Simulation summary

Ni4CuZn3 (space group I4/mmm), (101) surface, slab: large; RPBE; adsorption energy of H by RPBE: -0.579 eV; adsorption energy of CO by RPBE: -1.60 eV; adsorption energy of H less that of CO by RPBE: 1.03 eV